LiScAl₆ (Fm3̄m) by PET-OMAD-S (machine-learned potential) => formation energy per atom -0.28 eV atom⁻¹
L21 MgNi₂Sn by MACE-MPA-0 (machine-learned potential) => formation energy per atom -0.28 eV atom⁻¹
BiScInN₃ (I4mm) by PET-MAD-S 1.6 (machine-learned potential) => formation energy per atom -0.33 eV atom⁻¹
TaWMo2 (Fm-3m) by LDA => formation energy per atom -0.14 eV atom⁻¹
NbTaMo2 (Fm-3m) by LDA => formation energy per atom -0.17 eV atom⁻¹